When the surface reaction RuO(chd)(ads) → RuO(ads) + chd(ads) on Ru(10-11) (chd: 1,3-cyclohexadiene) is calculated with r²SCAN+rVV10//rev-vdW-DF2 (remark: the same calculation in rev-vdW-DF2 missed its lab check; the path may rise further; only an estimate, as no saddle converged), the activation barrier from the adsorbed reactant is 1.13 eV.